* Ba<sub>2</sub>NdAlO<sub>5</sub> [P2<sub>1</sub>]: r²SCAN (remark: signs depend on the cell's orientation) electronic term of the EO tensor element r<sub>22</sub> 0.70 pm/V, electronic term of the EO tensor element r<sub>61</sub> -0.38 pm/V, electronic term of the EO tensor element r<sub>12</sub> -0.38 pm/V, electronic term of the EO tensor element r<sub>43</sub> -0.32 pm/V, electronic term of the EO tensor element r<sub>32</sub> -0.33 pm/V, electronic term of the EO tensor element r<sub>52</sub> -0.13 pm/V